Computed values

Within PBEsol, NbCr2MnO8 [Cm] is found to have a density of states within about 0.4 eV of the Fermi level of 0.292 states/eV per atom, a spin polarisation near the Fermi level of 61.48 % and a largest spin moment on one atom of 2.755 μB.
C18H12N4 [P-1] was studied in rVV10 (remark: doubtful), where its mean electron effective mass equals 1.36 electron masses.